Simulation summary

compound; space group; method; phonon contribution to the Helmholtz free energy (T = 50 K) [meV atom⁻¹]; phonon contribution to the Helmholtz free energy (T = 100 K) [meV atom⁻¹]; phonon contribution to the Helmholtz free energy (T = 200 K) [meV atom⁻¹]; phonon contribution to the Helmholtz free energy (T = 298 K) [meV atom⁻¹]; phonon contribution to the Helmholtz free energy (T = 600 K) [meV atom⁻¹]; phonon contribution to the Helmholtz free energy (T = 1000 K) [meV atom⁻¹]
CuPtS4; C2/c; r2SCAN+rVV10; 43; 39; 23; -3; -122; -338
FeNi₂O₆Rh; R3; r2SCAN+U; 67; 66; 60; 46; -33; -193
Co₂Ge₂Pr; I4/mmm; DFT-r2SCAN; 32; 29; 11; -17; -147; -378
ordered CuGaTe₀.₅Se₁.₅; C2; DFT-r2SCAN; 27; 22; -1; -34; -180; -433
Th3P4-type As₄Th₃; -; r2SCAN+rVV10; 24; 19; -5; -39; -190; -449
Bi₂Ca; Cmcm; r2SCAN+rVV10; 15; 5; -28; -74; -259; -563
SrMg2BiSb; P3m1; r2SCAN+rVV10; 25; 19; -5; -40; -191; -452
Bi₂STe₂; R3m; r2SCAN+rVV10; 17; 9; -22; -65; -241; -534